Simulation summary

pseudomorphic Al0.5Ga0.5N on GaN(0001), Ga atom (bonded to 4 N at 1.96 to 1.97 Å; 6.0 Å into the Al0.5Ga0.5N from the interface at the N face (000-1) of GaN) in a stack / HSE06 ΔSCF (remark: atoms' shifts narrowly missed their lab check; one small model of the interface; the alloy is an ordered stand-in; includes this model's interface dipole) / core-level Ga 2p binding-energy shift (relative to the mean line inside the GaN) 0.19 eV
a-Al₂O₃ (7.2 OH/nm²), I atom (no bond to the surface; accepting 3 H bonds from O) of reacted HI (split into I (with no bond to the surface) and H (on O)), coverage 0.90 per nm² / PBEsol ΔSCF on r²SCAN+rVV10 geometries (remark: its lab check passed, but had no case like this; one small patch, and a learned potential made the glass; the surface is metastable, as it has a lower form; other products may be lower) / core-level I 3d5/2 binding energy (from the vacuum level of the adsorbate-free surface, calibrated to one measured line) 624.07 eV
reaction of MoI₄(g) with 3 SiH₃N(CH₃)₂(g) to give MoSi₂(s), SiI₄(g), 3 CH₃NCH₂(g) and 6 H₂(g) / optB88-vdW//rev-vdW-DF2 (remark: this method missed its lab check, putting depositions too far uphill) / electronic reaction energy 1.57 eV / reaction free energy with each gas at 1 bar (200 °C) -2.34 eV / reaction free energy with each gas at 1 bar (300 °C) -3.01 eV / reaction free energy with each gas at 1 bar (400 °C) -3.69 eV
capture of a free electron by vapor-phase Ni(CO)(PF₃) with dissociation to Ni(PF₃)⁻ + CO / r²SCAN-D4//ωB97X-D3(BJ) (remark: not checked against measurements) / thermochemical threshold energy at 0 K 1.25 eV
the reaction PF2O* → PFO* + F* on Ru(0001) / harmonic transition-state theory on r²SCAN+rVV10//rev-vdW-DF2 (remark: the same calculation in rev-vdW-DF2 missed its lab check on barriers) / log10 of the forward rate constant in s⁻¹ (200 °C) 3.1 / log10 of the forward rate constant in s⁻¹ (300 °C) 4.9 / log10 of the forward rate constant in s⁻¹ (400 °C) 6.1 / log10 of the backward rate constant in s⁻¹ (300 °C, per site at unit coverages) 5.7
Zr on the Hf sublattice at the 180° domain boundary on (110) in polar orthorhombic Hf₀.₅Zr₀.₅O₂ (Pca2_1, No. 29), with the tetragonal pattern reversed and the polar layers in register, cations ordered in planes that alternate along c, charge 0, defect at (0.5, 0.5, 0) of the non-polar parent's cell, one defect per 74 Å² of wall, wall moving with oxygen crossing the cation plane / PBEsol on r²SCAN+rVV10 geometries (remark: not checked against measurements; depends on the cell's width) / barrier for the wall to step through the defect (easier direction) 0.242 eV / barrier for the wall to step through the defect (harder direction) 0.271 eV / highest overall climb for the wall to pass the defect (easier direction) 0.278 eV / highest overall climb for the wall to pass the defect (harder direction) 0.279 eV / barrier for the same area of wall without the defect 0.256 eV
bixbyite In₂O₃(111) with a bridging hydroxyl coverage of 3.4 OH/nm², reaction O-InMe2* + H2O → O-InMe(OH)* + CH4 (co-reactant's ligand exchange; following O-H* + InMe3 → O-InMe2* + CH4; the grafted In is bonded to one O and one OH of the surface), 1.78 nm² cell / rev-vdW-DF2//r²SCAN+rVV10 (remark: r2SCAN+rVV10 missed its lab check on barriers; a higher saddle may lie on the way; the barrier may be largely the molecule's release from another site) / activation barrier (from the adsorbed state) 1.43 eV / transition-state energy (relative to the separated reactants) 0.48 eV / reverse barrier (from the adsorbed products) 1.56 eV
solid Ti(C11H13N3)(NMe2)2 (C11H13N3 has SMILES CN(Cc1ccc[n-]1)Cc1ccc[n-]1), molecular crystal, space group P212121, 4 formula units per primitive cell / r²SCAN-D4//rev-vdW-DF2 (remark: the same calculation in rev-vdW-DF2 missed its lab check on differences between like compounds) / static sublimation energy (no vibrations) 115.9 kJ/mol / sublimation enthalpy at 298 K (estimated as the static energy minus 2RT) 110.9 kJ/mol / D4 dispersion part of the static sublimation energy 71.5 kJ/mol
the (21-32) twin boundary in hcp Os / RPBE (remark: the same calculation in r2SCAN missed its lab check) / grain boundary energy 2.364 J/m²
the gas-phase reaction MoOBr4 + SiH4 → Mo(O)HBr3 + SiH3Br / transition-state theory on ωB97M-V//PBE0-D3(BJ) (remark: not checked against measurements) / log10 of the rate per molecule in s⁻¹ under 100 Pa of the co-reactant (200 °C) -6.6 / log10 of the rate per molecule in s⁻¹ under 100 Pa of the co-reactant (300 °C) -5.0 / log10 of the rate per molecule in s⁻¹ under 100 Pa of the co-reactant (400 °C) -3.8
S substituting for Co at the coincidence interface of B20 CoSi(001) with Ru(0001), one solute atom per 0.96 nm², matched at 5:15 surface cells, rotated by 11.6°, Ru strained by 2.5% and -1.4% / RPBE (remark: the same calculation in r2SCAN missed its lab check; an idealized interface, with no sites tried inside the Ru; the interface was relaxed in a higher electronic state; the host has moments that may be an artifact; the conductor would break within itself first) / Rice-Wang change in the work of separation per solute atom (negative if embrittling) (solute on the Ru fracture surface) -3.15 eV
Pt in Fm-3m, freestanding 0.39-nm-thick (100)-oriented thin film, 2 atomic layers / RPBE on rescaled PBEsol geometries / density of states at the Fermi level 2.29 states/(eV atom)